First-principles data

Crystal & Space group & System & Theory & Remark & Result \\
\hline
PbB2S4 & I422 & - & PBEsol & doubtful & hole mass (harmonic mean over directions) 0.579 m_e \\
Ag2ZnSiSe2S2 & Pc & - & PBEsol & - & mean electron mass 0.14 m_e \\
HfTeHBr & R3m & - & HSE06+D3(BJ) & - & mean electron mass 0.45 m_e \\
Ca4Bi6O13 & Amm2 & - & MACE-MPA-0 (machine-learned potential) & - & volume 16.9 Å³/atom \\
K2NbRuO6 & P4/mmm & - & LDA & - & density of states within about 0.2 eV of the Fermi level 0.397 states/eV per atom; largest spin moment on one atom 0.000 μB \\
Si7C & Pmm2 & +1.2% axial strain in the [010] direction & PBEsol & - & lowest optical phonon at the zone centre (negative if imaginary) 124.7 cm⁻¹ \\
RbCdAsBr3Cl3 & P1 & - & PBEsol & - & elastic Debye temperature 128.6 K \\
K2HfCl2I4 & C2/m & -2.4% uniaxial strain along [001] & SevenNet-0 (machine-learned potential) & - & energy relative to the unstrained cell 1.017 meV/atom; uniaxial stress, positive in tension -0.356 GPa \\
ZrTiAs & I4/mmm & at 15 GPa & r²SCAN & - & lowest optical phonon at the zone centre (negative if imaginary) 130.6 cm⁻¹ \\
GaAuO3 & Cmmm & - & LDA & doubtful & mean electron mass 1.64 m_e \\
CsRbAg2S2 & P4mm & - & HSE06 & without LO-TO splitting & top optical phonon 211 cm-1 \\
CsNa2LaBr6 & R3 & - & PET-OMat-S (machine-learned potential) & without LO-TO splitting & top optical phonon 166 cm-1 \\